First-principles data

| Formula | Space group | Case | Theory | Result |
|---|---|---|---|---|
| hexagonal MgCdZnO₃ | P6₃mc, #186 | - | DFT (PBEsol) | calculated largest Eg near the Fermi energy 0.555 eV; calculated energy of the lowest unoccupied state relative to the highest occupied state 0.555 eV |
| MgZn3S2Se2 | R3m | neutral S vacancy (next to 4 Zn), 32-atom cell, from the pure elements | DFT (PBEsol) | formation enthalpy 3.71 eV |
| tetragonal Rh₃CoGa₄ | P4/mmm, #123 | - | HSE06 hybrid DFT | density of electronic states g(E) within roughly 0.2 eV on either side of the Fermi level 0.173 states/eV per atom; spin polarisation near the Fermi level 35.43 %; largest on-site spin moment 1.457 μB |
| hexagonal CaY₂Ag₆ | P6/mmm, #191 | neutral antisite yttrium on the silver sublattice, 27-atom supercell | r2SCAN meta-GGA | average outward displacement of the defect's nearest neighbors 0.015 Å; largest displacement magnitude among host-lattice atoms 0.364 Å |